Relaxed structures from a DFT study of interstitial O near the interface of amorphous Al2O3 on amorphous InGa3Zn2O8

They can include metastable forms and reference structures, such as a clean host or a free molecule. Learned potentials proposed many of the starting structures, and made any amorphous part.

A periodic cell (Al52Ga30In10O159Zn20), relaxed in r2SCAN:
271
Lattice="11 0 0 0 11 0 0 0 25.3497" pbc="T T T"
Ga 8.386 3.846 0.187
O 7.882 9.362 0.238
O 0.305 9.876 0.29
In 2.543 3.884 0.419
Zn 7.601 0.326 0.707
Zn 3.627 0.624 0.674
O 5.619 7.181 0.732
Ga 9.605 9.066 0.924
Ga 5.572 5.223 0.95
Ga 3.467 7.317 1.017
O 8.972 5.396 1.131
O 5.809 3.174 1.197
O 3.711 5.438 1.179
In 10.994 6.162 1.235
O 1.534 7.692 1.205
O 9.056 2.733 1.524
Zn 10.995 2.841 1.647
O 3.01 2.254 1.651
O 3.316 10.062 1.75
O 0.417 0.958 1.758
Zn 1.462 9.654 1.914
O 9.013 10.531 2.146
O 6.296 0.323 2.168
O 0.823 4.442 2.296
O 9.865 7.761 2.314
Ga 6.053 2.068 2.605
Zn 8.291 6.354 2.702
O 6.028 5.489 2.799
O 3.943 7.773 2.813
Ga 10.338 0.354 3.143
O 7.274 7.948 3.111
Zn 8.791 3.574 3.183
Ga 2.815 1.954 3.425
Ga 5.634 7.255 3.378
In 7.297 9.967 3.445
Ga 3.862 9.823 3.481
O 0.386 9.786 3.613
O 4.644 2.499 3.832
Zn 4.738 4.533 3.819
O 7.331 2.441 3.88
O 0.924 6.691 3.877
Ga 10.667 8.039 3.971
O 2.858 0.301 4.142
Ga 1.287 4.778 4.051
O 8.817 5.157 4.186
O 10.016 1.809 4.277
Zn 2.75 7.13 4.322
O 5.439 9.721 4.409
O 1.792 2.932 4.545
O 3.13 5.215 4.678
O 8.613 10.617 4.962
O 2.982 8.87 5.075
Ga 8.28 1.451 5.158
O 5.249 7.2 5.225
Zn 1.612 10.293 5.162
Ga 5.404 2.444 5.557
O 5.878 4.234 5.551
O 9.958 7.947 5.638
O 0.551 4.668 5.784
Zn 10.657 2.915 5.881
O 6.574 1.132 6.025
In 7.9 4.793 6.019
Ga 4.665 8.809 6.024
Zn 4.767 5.798 6.35
O 8.714 2.731 6.478
In 2.414 3.855 6.534
Zn 10.738 6.297 6.569
In 9.022 9.52 6.743
O 0.503 10.243 6.685
O 3.998 2.439 6.751
O 4.432 10.444 6.973
O 6.964 9.222 7.255
Ga 6.203 10.864 7.317
O 0.908 2.476 7.445
O 9.357 5.281 7.353
O 1.354 7.019 7.42
O 6.44 5.664 7.516
Zn 1.34 0.576 7.785
O 3.69 5.086 7.753
Ga 0.802 8.689 7.766
O 4.245 8.04 7.864
O 8.852 0.224 8.159
O 7.249 6.501 8.408
O 10.051 8.681 8.41
Ga 4.343 1.897 8.472
In 7.989 2.196 8.493
Ga 3.734 9.827 8.648
O 6.054 1.178 8.661
Zn 2.872 6.705 8.707
O 3.02 0.736 8.87
O 1.933 9.502 8.918
Ga 5.387 4.742 9.027
Zn 8.661 5.119 9.139
In 6.088 8.058 9.099
Ga 0.314 2.792 9.207
O 7.03 3.891 9.261
O 9.584 3.221 9.541
O 0.213 0.931 9.704
O 4.372 3.26 9.69
O 1.536 4.043 9.807
O 5.249 9.85 9.751
Ga 9.551 0.02 9.887
O 4.845 6.275 9.985
Ga 9.408 8.065 9.991
Zn 1.821 0.047 10.39
O 9.769 6.297 10.397
O 7.672 8.073 10.436
Zn 6.234 0.307 10.594
O 8.131 1.037 10.614
O 1.945 6.962 10.57
Ga 2.964 3.402 10.856
O 10.002 9.58 11.026
In 0.554 5.485 11.121
O 2.897 9.828 11.352
O 2.369 1.788 11.516
In 9.07 2.659 11.669
Ga 4.507 6.333 11.819
Zn 7.95 6.418 11.758
Ga 2.165 8.273 11.881
O 10.932 3.597 11.976
O 5.259 1.081 12.089
O 3.537 4.689 12.058
O 8.198 4.53 12.176
O 6.134 6.891 12.449
Zn 3.637 0.179 12.518
O 10.257 1.137 12.821
Ga 1.043 1.575 12.826
O 3.511 7.477 12.933
Ga 9.9 9.17 12.883
O 0.652 8.364 13.039
O 8.583 7.87 13.083
O 0.568 5.702 13.263
Ga 6.16 1.907 13.421
O 1.944 0.108 13.524
Ga 6.789 8.272 13.55
O 8.005 2.158 13.632
O 5.974 3.719 13.685
Al 0.056 4.098 13.7
Zn 4.088 4.14 13.785
O 6.592 10.069 13.77
Al 7.81 4.135 13.851
O 1.298 2.895 14.053
Al 0.698 7.085 14.297
O 9.754 10.08 14.473
Ga 9.443 0.986 14.596
O 9.545 4.053 14.605
O 7.513 5.639 14.819
Al 3.763 7.525 14.783
O 4.227 5.734 15.009
O 5.522 1.39 15.129
O 5.787 7.649 15.087
O 3.396 9.325 15.07
Al 2.03 10.502 15.149
O 2.118 6.815 15.243
Al 6.498 10.875 15.309
O 10.371 7.312 15.395
O 3.312 3.455 15.512
Al 5.892 5.827 15.634
Al 8.795 6.536 15.748
Al 1.484 2.545 15.835
O 8.083 0.41 15.914
O 10.572 1.936 15.888
Al 2.575 5.164 15.883
O 2.332 0.991 16.037
Al 9.988 9.033 15.985
O 0.882 4.316 16.09
O 8.294 8.26 16.097
O 0.728 9.678 16.053
Al 4.824 2.73 16.177
Al 9.882 3.605 16.396
O 5.854 4.159 16.49
O 5.777 9.84 16.512
Al 6.624 8.249 16.743
Al 4.113 9.388 16.712
O 9.051 5.214 16.941
O 8.163 2.902 16.952
O 4.124 7.683 17.017
O 6.744 6.409 17.184
Al 7.383 4.449 17.364
Al 8.056 1.243 17.483
O 2.717 5.344 17.623
O 2.973 10.23 17.638
O 4.396 1.978 17.671
O 1.636 2.562 17.8
Al 1.226 9.647 17.779
Al 2.773 1.055 17.918
O 10.275 9.14 18.099
O 10.398 3.486 18.216
Al 1.273 4.372 18.245
Al 2.971 7.013 18.164
O 1.501 7.984 18.243
O 6.629 0.643 18.332
O 9.456 0.838 18.49
O 6.942 8.575 18.467
O 0.99 0.224 18.597
Al 0.022 1.83 18.557
O 0.214 5.762 18.573
Al 7.346 6.871 18.936
Al 9.565 5.083 18.954
Al 10.852 7.458 18.957
O 7.605 4.806 19.086
O 9.091 6.896 19.096
Al 5.231 1.581 19.214
Al 9.554 10.267 19.348
Al 6.478 10.095 19.387
O 3.499 0.954 19.673
O 4.833 9.372 19.67
O 3.563 6.835 19.794
O 1.975 4.269 20.03
O 6.065 2.934 20.125
O 6.063 6.467 20.098
O 8.061 10.092 20.235
O 0.564 1.903 20.271
Al 1.085 0.158 20.486
Al 6.248 4.723 20.517
O 5.821 0.486 20.626
O 2.208 9.751 20.594
O 9.887 4.715 20.674
O 0.291 7.508 20.68
Al 5.009 7.851 20.656
Al 3.881 10.49 20.679
Al 3.035 5.501 20.797
O 10.54 10.326 20.778
Al 1.423 3.058 21.216
O 4.465 4.614 21.378
Al 6.672 1.841 21.472
Al 0.151 5.832 21.535
Al 1.84 8.152 21.535
O 6.353 8.587 21.645
O 1.909 6.255 21.924
O 3.695 8.212 21.906
Al 7.718 9.569 21.898
O 8.353 2.341 21.959
O 7.288 4.884 22.028
Al 8.974 4.213 22.133
O 2.787 2.452 22.243
O 1.113 0.394 22.287
O 0.537 3.997 22.381
O 4.026 10.938 22.483
Al 10.734 10.165 22.595
Al 4.227 3.404 22.652
O 9.206 9.047 22.726
O 5.722 2.47 22.838
O 9.883 6.027 22.773
O 7.217 0.091 22.864
Al 2.589 0.826 23.043
O 0.926 8.819 23.046
Al 8.55 1.354 23.45
Al 6.672 5.767 23.445
O 5.096 6.383 23.447
Al 4.306 7.905 23.498
Al 5.485 10.796 23.523
Al 9.341 7.464 23.554
O 10.045 0.463 23.886
O 9.357 3.735 23.914
Al 0.122 3.953 24.053
O 7.672 7.107 24.058
O 5.467 9.143 24.167
O 4.121 3.492 24.416
O 2.187 0.519 24.698
O 2.98 7.999 24.658
Al 5.768 2.594 24.757
O 6.715 4.57 24.82
Al 1.155 8.372 24.787
O 5.191 0.863 24.896
O 7.596 1.919 24.851
O 0.992 5.151 24.993
O 10.362 7.686 24.995
O 0.607 2.573 25.056
Al 6.664 8.193 25.076
Al 0.479 0.726 25.223

A periodic cell (Al52Ga30In10O159Zn20, charge +1, net moment 1 μB), relaxed in r2SCAN:
271
Lattice="11 0 0 0 11 0 0 0 25.3497" pbc="T T T"
Ga 8.345 3.883 0.228
O 7.841 9.372 0.232
O 0.269 9.906 0.287
In 2.517 3.904 0.397
Zn 7.499 0.313 0.688
Zn 3.598 0.682 0.667
O 5.623 7.195 0.788
Ga 9.566 9.103 0.919
Ga 5.537 5.233 0.96
Ga 3.396 7.328 1.014
O 5.772 3.188 1.204
O 3.673 5.462 1.16
O 8.902 5.455 1.174
In 10.923 6.187 1.192
O 1.479 7.715 1.227
O 8.99 2.824 1.618
O 2.954 2.297 1.659
Zn 10.937 2.884 1.674
O 3.287 10.109 1.724
O 0.349 0.996 1.764
Zn 1.434 9.741 1.892
O 8.97 10.551 2.138
O 6.26 0.355 2.195
O 0.72 4.513 2.345
O 9.85 7.792 2.317
Ga 6.036 2.103 2.62
O 5.991 5.485 2.811
Zn 8.276 6.396 2.779
O 3.896 7.812 2.784
Ga 10.258 0.405 3.152
O 7.251 7.983 3.152
Zn 8.704 3.688 3.272
Ga 5.602 7.273 3.298
Ga 2.795 1.997 3.434
Ga 3.844 9.857 3.444
In 7.277 10.007 3.466
O 0.37 9.865 3.599
O 4.617 2.521 3.847
O 7.268 2.489 3.941
Zn 4.733 4.561 3.893
Ga 10.683 8.132 3.921
O 2.864 0.34 4.128
Ga 1.253 4.777 4.075
O 0.884 6.735 4.114
O 9.979 1.876 4.297
O 8.703 5.242 4.347
Zn 2.794 7.132 4.334
O 5.409 9.757 4.393
O 1.73 2.926 4.575
O 3.065 5.197 4.66
O 8.644 10.703 4.918
O 2.946 8.912 5.048
O 5.127 7.198 5.144
Zn 1.608 10.347 5.13
Ga 8.27 1.542 5.213
Ga 5.405 2.401 5.558
O 5.8 4.217 5.628
O 10.005 8.052 5.615
O 0.489 4.657 5.834
Zn 10.699 2.855 5.872
Ga 4.626 8.844 5.965
O 6.617 1.14 6.096
In 7.716 4.901 6.169
Zn 10.99 6.448 6.253
Zn 4.77 5.868 6.426
O 8.712 2.917 6.515
In 2.425 3.848 6.543
O 3.985 2.387 6.747
In 9.117 9.611 6.688
O 0.591 10.325 6.709
O 4.545 10.429 7.002
O 7.104 9.165 7.22
Ga 6.322 10.811 7.399
O 0.935 2.463 7.452
O 9.299 5.706 7.457
O 1.278 7.098 7.533
O 6.35 5.938 7.614
O 3.598 5.103 7.74
Zn 1.556 0.62 7.75
O 8.9 6.925 7.85
O 4.261 8.01 7.776
Ga 0.858 8.808 7.82
O 8.845 0.304 8.011
Ga 4.444 1.903 8.458
In 8.053 2.213 8.517
O 10.143 9.079 8.587
O 6.135 1.178 8.7
Zn 2.887 6.723 8.702
Ga 3.898 9.754 8.684
In 6.229 7.79 8.767
O 3.157 0.714 8.896
Ga 5.484 4.814 8.971
O 2.085 9.468 8.954
Ga 0.393 2.708 9.248
O 7.173 4.006 9.157
O 9.67 3.171 9.586
O 4.513 3.296 9.646
O 5.535 9.69 9.611
O 0.276 0.837 9.693
Ga 9.64 10.825 9.7
O 1.637 3.932 9.832
Zn 8.714 4.934 9.929
O 4.917 6.29 9.946
Ga 9.528 7.86 9.883
O 7.782 7.318 10.072
O 10.165 6.207 10.33
Zn 1.94 0.022 10.372
O 8.258 0.928 10.527
Zn 6.343 0.211 10.571
O 2.263 6.902 10.685
Ga 3.108 3.322 10.834
O 9.782 9.421 11.021
In 0.827 5.383 11.217
O 3.049 9.798 11.324
O 2.467 1.725 11.503
In 9.219 2.449 11.713
Ga 4.312 6.423 11.714
Zn 7.717 6.418 11.865
Ga 2.191 8.337 11.939
O 5.334 1.05 12.014
O 8.24 4.519 12.024
O 3.515 4.674 12.033
O 10.986 3.528 12.061
O 5.958 7.006 12.406
Zn 3.733 0.147 12.535
O 10.34 0.991 12.846
Ga 1.114 1.5 12.8
Ga 9.828 9.111 12.863
O 3.441 7.487 13.029
O 8.438 7.877 13.039
O 0.614 8.33 12.992
O 0.7 5.643 13.3
Ga 6.194 1.885 13.373
O 2.019 0.02 13.496
O 8.05 2.124 13.552
O 6.025 3.709 13.581
Ga 6.666 8.316 13.551
Al 7.855 4.125 13.748
Al 0.169 4.057 13.837
Zn 4.148 4.173 13.758
O 6.516 10.11 13.767
O 1.383 2.773 14.029
Al 0.734 7.071 14.281
O 9.713 10.016 14.466
Ga 9.477 0.922 14.61
O 9.534 4.028 14.55
O 7.508 5.634 14.731
Al 3.75 7.522 14.852
O 4.22 5.726 15.012
O 5.527 1.414 15.092
O 5.781 7.646 15.106
O 3.421 9.323 15.115
Al 2.056 10.479 15.15
O 2.103 6.834 15.31
O 10.355 7.292 15.318
Al 6.47 10.891 15.32
O 3.32 3.456 15.498
Al 5.901 5.814 15.603
Al 8.785 6.517 15.694
Al 1.519 2.524 15.809
O 0.838 4.304 15.835
O 8.07 0.413 15.897
O 10.571 1.919 15.876
Al 2.549 5.148 15.853
O 2.343 0.968 16.041
Al 9.993 8.995 15.971
O 0.726 9.667 16.037
O 8.305 8.232 16.099
Al 4.819 2.728 16.163
Al 9.859 3.592 16.358
O 5.871 4.145 16.442
O 5.782 9.833 16.526
Al 6.639 8.239 16.738
Al 4.12 9.374 16.762
O 8.165 2.894 16.949
O 9.044 5.205 16.896
O 4.106 7.658 17.023
O 6.746 6.388 17.158
Al 7.381 4.444 17.346
Al 8.047 1.238 17.474
O 2.65 5.307 17.601
O 4.397 1.974 17.658
O 2.967 10.221 17.662
O 1.634 2.593 17.757
Al 1.217 9.644 17.771
Al 2.77 1.051 17.913
Al 2.935 6.982 18.148
O 10.27 9.139 18.091
O 10.412 3.498 18.181
O 1.483 7.978 18.237
O 6.622 0.643 18.329
Al 1.282 4.352 18.355
O 9.449 0.835 18.475
Al 0.01 1.827 18.521
O 6.93 8.557 18.465
O 0.988 0.238 18.573
O 0.215 5.751 18.595
Al 9.554 5.079 18.947
Al 7.338 6.852 18.923
Al 10.839 7.458 18.953
O 7.599 4.803 19.07
O 9.085 6.887 19.073
Al 5.224 1.586 19.21
Al 9.539 10.265 19.338
Al 6.465 10.088 19.377
O 3.486 0.97 19.668
O 4.815 9.374 19.657
O 3.541 6.812 19.778
O 6.05 2.937 20.132
O 1.977 4.257 20.074
O 6.049 6.463 20.086
O 0.557 1.92 20.237
O 8.045 10.094 20.227
Al 1.073 0.173 20.469
Al 6.234 4.724 20.521
O 5.801 0.486 20.624
Al 4.99 7.849 20.64
O 2.197 9.766 20.596
O 9.865 4.721 20.672
O 0.268 7.523 20.678
Al 3.873 10.505 20.672
Al 3.024 5.513 20.828
O 10.529 10.339 20.764
Al 1.389 3.043 21.246
O 4.457 4.628 21.402
Al 6.655 1.84 21.48
Al 0.119 5.85 21.53
Al 1.813 8.168 21.533
O 6.327 8.592 21.638
O 1.874 6.26 21.932
O 3.671 8.193 21.896
Al 7.69 9.58 21.891
O 8.335 2.355 21.978
O 7.267 4.895 22.033
Al 8.955 4.226 22.145
O 1.086 0.426 22.27
O 2.768 2.458 22.255
O 0.483 3.983 22.394
O 4 10.94 22.488
Al 10.71 10.191 22.583
Al 4.212 3.402 22.657
O 9.182 9.069 22.717
O 5.705 2.47 22.846
O 9.86 6.046 22.771
O 7.189 0.102 22.864
Al 2.562 0.831 23.043
O 0.902 8.848 23.044
Al 8.52 1.362 23.464
Al 6.644 5.772 23.451
O 5.07 6.398 23.501
Al 9.308 7.485 23.541
Al 4.269 7.914 23.501
Al 5.458 10.799 23.529
O 10.025 0.485 23.883
O 9.312 3.784 23.95
Al 0.076 3.973 24.066
O 7.647 7.115 24.054
O 5.433 9.146 24.173
O 4.1 3.491 24.42
O 2.147 0.558 24.7
O 2.936 8.016 24.66
Al 5.756 2.609 24.763
O 6.683 4.577 24.83
Al 1.116 8.403 24.788
O 5.186 0.868 24.91
O 7.584 1.931 24.875
O 0.96 5.172 24.996
O 10.325 7.716 24.988
O 0.556 2.608 25.085
Al 6.631 8.188 25.078
Al 0.435 0.763 25.226

A periodic cell (Al52Ga30In10O159Zn20, charge +1, net moment 1 μB), relaxed in r2SCAN:
271
Lattice="11 0 0 0 11 0 0 0 25.3497" pbc="T T T"
Ga 8.376 3.826 0.184
O 7.863 9.359 0.242
O 0.293 9.873 0.292
In 2.544 3.884 0.406
Zn 7.561 0.316 0.703
Zn 3.615 0.644 0.682
O 5.63 7.177 0.777
Ga 9.59 9.067 0.916
Ga 5.569 5.218 0.958
Ga 3.441 7.305 1.024
O 5.801 3.176 1.21
O 3.704 5.431 1.196
O 8.946 5.376 1.156
In 10.966 6.156 1.222
O 1.514 7.685 1.216
O 9.062 2.717 1.522
Zn 0.006 2.844 1.644
O 2.982 2.274 1.672
O 0.416 0.957 1.753
O 3.304 10.094 1.775
Zn 1.458 9.652 1.906
O 6.3 0.348 2.199
O 8.999 10.517 2.151
O 0.766 4.462 2.343
O 9.852 7.755 2.309
Ga 6.054 2.091 2.63
Zn 8.279 6.374 2.702
O 6.005 5.476 2.823
O 3.915 7.779 2.815
Ga 10.328 0.348 3.118
Zn 8.792 3.612 3.143
O 7.26 7.949 3.144
Ga 5.612 7.255 3.349
Ga 2.779 1.974 3.444
Ga 3.846 9.858 3.501
In 7.287 9.97 3.457
O 0.378 9.788 3.607
O 4.62 2.51 3.848
Zn 4.686 4.539 3.816
O 7.328 2.501 3.908
O 0.906 6.704 3.952
Ga 10.649 8.054 3.959
Ga 1.231 4.802 4.094
O 2.836 0.331 4.176
O 8.832 5.17 4.19
O 10.01 1.784 4.271
Zn 2.743 7.148 4.331
O 5.424 9.756 4.424
O 1.74 2.945 4.58
O 3.096 5.215 4.732
O 8.578 10.638 4.983
O 2.969 8.892 5.087
Ga 8.276 1.478 5.162
O 5.214 7.217 5.209
Zn 1.583 10.3 5.16
Ga 5.367 2.442 5.574
O 5.832 4.24 5.58
O 9.933 7.963 5.624
Zn 10.752 2.803 5.812
O 0.485 4.658 5.846
In 7.854 4.728 5.949
Ga 4.657 8.831 6.018
O 6.58 1.175 6.062
Zn 4.711 5.822 6.324
O 8.751 2.776 6.482
Zn 10.717 6.332 6.52
In 2.396 3.877 6.578
In 9.03 9.537 6.742
O 0.478 10.245 6.686
O 3.97 2.449 6.772
O 4.445 10.445 6.995
O 6.973 9.224 7.272
Ga 6.215 10.871 7.332
O 0.927 2.451 7.448
O 9.196 5.483 7.358
O 1.342 7.01 7.402
O 6.427 5.742 7.487
Zn 1.368 0.546 7.792
O 3.712 5.108 7.782
Ga 0.798 8.685 7.751
O 4.264 8.032 7.88
O 8.854 0.228 8.157
O 7.376 6.522 8.182
O 10.05 8.66 8.399
Ga 4.348 1.89 8.483
In 8.001 2.192 8.497
O 6.063 1.189 8.675
Zn 2.849 6.73 8.713
Ga 3.756 9.823 8.679
O 3.038 0.721 8.884
O 1.942 9.497 8.89
Ga 5.365 4.738 9.023
In 6.114 8.05 9.063
Ga 0.338 2.766 9.214
O 7.043 3.934 9.17
Zn 8.695 5.068 9.235
O 9.609 3.235 9.525
O 0.217 0.914 9.707
O 4.39 3.255 9.7
O 5.3 9.843 9.746
O 1.554 4.016 9.814
Ga 9.549 0.02 9.89
O 4.96 6.288 9.989
Ga 9.448 8.028 9.99
Zn 1.831 0.036 10.395
O 9.84 6.263 10.366
O 7.69 7.923 10.366
Zn 6.243 0.325 10.604
O 8.146 1.068 10.601
O 1.98 6.935 10.565
Ga 2.979 3.378 10.873
O 9.964 9.563 11.009
In 0.592 5.445 11.17
O 2.932 9.804 11.31
O 2.38 1.754 11.493
In 9.123 2.651 11.711
Ga 4.528 6.338 11.819
Zn 7.933 6.403 11.781
Ga 2.18 8.264 11.871
O 3.561 4.689 12.043
O 5.26 1.078 12.091
O 10.961 3.587 12.056
O 8.185 4.518 12.142
Zn 3.651 0.148 12.517
O 6.138 6.905 12.469
O 10.262 1.073 12.796
Ga 1.043 1.531 12.799
O 3.52 7.479 12.927
Ga 9.908 9.18 12.882
O 8.578 7.887 13.045
O 0.652 8.358 13.008
O 0.623 5.698 13.276
Ga 6.171 1.899 13.424
O 1.951 0.054 13.496
O 8.019 2.143 13.621
Ga 6.795 8.282 13.568
O 5.988 3.713 13.676
Zn 4.102 4.135 13.781
Al 7.821 4.139 13.835
O 6.593 10.078 13.775
Al 0.16 4.102 13.85
O 1.377 2.812 14.011
Al 0.713 7.097 14.291
O 9.754 10.071 14.478
Ga 9.444 0.974 14.593
O 9.534 4.045 14.586
O 7.515 5.646 14.803
Al 3.774 7.532 14.781
O 4.227 5.735 14.995
O 5.529 1.392 15.132
O 5.79 7.652 15.095
O 3.419 9.329 15.071
Al 2.044 10.492 15.139
O 2.129 6.849 15.247
Al 6.496 10.876 15.32
O 10.372 7.313 15.377
O 3.321 3.46 15.513
Al 5.894 5.828 15.628
Al 8.801 6.532 15.739
Al 1.521 2.54 15.798
O 0.856 4.336 15.822
Al 2.56 5.174 15.846
O 8.085 0.411 15.916
O 10.577 1.939 15.866
O 2.343 0.98 16.03
Al 9.995 9.028 15.989
O 0.739 9.669 16.044
O 8.299 8.255 16.09
Al 4.83 2.734 16.176
Al 9.857 3.596 16.374
O 5.858 4.163 16.484
O 5.784 9.836 16.524
Al 6.634 8.247 16.747
Al 4.12 9.377 16.722
O 9.056 5.214 16.934
O 8.162 2.904 16.956
O 4.122 7.67 17.022
O 6.749 6.406 17.183
Al 7.382 4.457 17.364
Al 8.053 1.244 17.483
O 2.658 5.331 17.593
O 2.981 10.226 17.642
O 4.397 1.982 17.669
O 1.641 2.602 17.751
Al 1.234 9.649 17.771
Al 2.777 1.056 17.904
O 10.276 9.148 18.091
O 10.423 3.499 18.183
Al 2.956 6.998 18.153
O 1.496 7.985 18.243
O 6.629 0.648 18.336
Al 1.3 4.361 18.352
O 9.46 0.844 18.483
Al 0.025 1.832 18.526
O 6.949 8.573 18.471
O 1.004 0.242 18.573
O 0.229 5.755 18.601
Al 9.566 5.084 18.948
Al 7.35 6.868 18.937
Al 10.854 7.462 18.959
O 7.61 4.806 19.087
O 9.098 6.894 19.085
Al 5.228 1.588 19.213
Al 9.549 10.272 19.342
Al 6.477 10.096 19.382
O 3.491 0.964 19.67
O 4.833 9.372 19.67
O 3.56 6.815 19.781
O 6.058 2.938 20.132
O 2.006 4.254 20.065
O 6.064 6.467 20.098
O 0.578 1.918 20.242
O 8.058 10.099 20.237
Al 1.093 0.169 20.471
Al 6.251 4.725 20.521
O 5.809 0.488 20.627
O 2.213 9.759 20.596
O 9.887 4.71 20.67
O 0.284 7.518 20.684
Al 5.008 7.851 20.65
Al 3.888 10.503 20.674
Al 3.045 5.511 20.827
O 10.547 10.335 20.764
Al 1.424 3.039 21.239
O 4.474 4.625 21.405
Al 6.666 1.841 21.474
Al 0.141 5.839 21.532
Al 1.833 8.159 21.534
O 6.346 8.583 21.653
O 1.895 6.257 21.93
O 3.689 8.186 21.903
Al 7.711 9.569 21.898
O 8.348 2.338 21.963
O 7.286 4.884 22.034
Al 8.972 4.211 22.133
O 1.106 0.414 22.275
O 2.792 2.446 22.258
O 0.529 3.989 22.386
O 4.023 10.928 22.488
Al 10.732 10.173 22.582
Al 4.231 3.399 22.66
O 9.204 9.05 22.719
O 5.72 2.461 22.848
O 9.875 6.026 22.771
O 7.21 0.085 22.872
Al 2.586 0.816 23.045
O 0.925 8.833 23.047
Al 8.542 1.346 23.451
Al 6.667 5.761 23.452
O 5.093 6.384 23.498
Al 9.331 7.465 23.545
Al 4.294 7.902 23.503
Al 5.479 10.789 23.533
O 10.043 0.463 23.884
O 9.352 3.738 23.919
Al 0.115 3.948 24.055
O 7.668 7.102 24.065
O 5.451 9.137 24.181
O 4.123 3.487 24.425
O 2.182 0.512 24.701
O 2.967 7.994 24.668
Al 5.768 2.591 24.763
O 6.709 4.559 24.825
Al 1.142 8.373 24.786
O 5.193 0.857 24.914
O 7.593 1.918 24.856
O 0.984 5.143 25.005
O 10.351 7.682 24.991
O 0.608 2.572 25.058
Al 6.65 8.181 25.081
Al 0.471 0.723 25.217
